Task: estimate the transition-state theory on rev-vdW-DF2//r2SCAN+rVV10 result for the reaction SiH3(NSi2H6) → SiH3* + NSi2H6* (opening one of the surface's Si-Si bonds) on Si(100)-(2×1), with one H on each dimer atom (1.18 nm² cell, gas at 10 Pa) (remark: this method missed its lab check on sticking probabilities; the product can fall back, so it assumes a further step that takes 1 s; with estimated vibrations).
Answer: base-10 logarithm of the per-site net rate in s⁻¹ at 150 °C, assuming no competing reactions -18.5, base-10 logarithm of the per-site net rate in s⁻¹ at 250 °C, assuming no competing reactions -15.3, base-10 logarithm of the per-site net rate in s⁻¹ at 350 °C, assuming no competing reactions -14.4 and base-10 logarithm of the per-site net rate in s⁻¹ at 450 °C, assuming no competing reactions -14.4